DFT results

## potassium tetrafluoropalladate(II) (No. 12), (110) surface plane, 15.0 Å thick
DFT-LDA results
electron affinity χ: 2.90 eV

## KIrS2, (11-20) film, about 11 Å thick (on the ordered crystal's own axes)
WC results
electron affinity χ: 2.92 eV